Calculated properties

We ran r2SCAN with hybrid band edges on an a-Si0.7La0.3O1.85/gallium nitride stack (remark: a learned potential made the glass) and found that its hole tunneling barrier is 1.417 eV.